When Co at the Σ3 (111)[1-10] symmetric tilt grain boundary in fcc Cu (one solute atom per 0.66 nm²) is calculated with RPBE (remark: only its sign in r2SCAN was checked against measurements), the ΔW_sep per solute atom (Rice-Wang), solute at the most stable site of either fracture surface, negative for embrittlement is 0.02 eV. We ran r²SCAN on N at the Σ11 (113)[1-10] STGB in bcc Mo (one solute atom per 0.99 nm²) (remark: only its sign was checked against measurements) and found that its ΔW_sep per solute atom (Rice-Wang), solute at the most stable site of either fracture surface, negative for embrittlement is -0.24 eV and its change in work of separation per unit area (solute at its most stable site on either fracture surface) is -0.04 J/m2.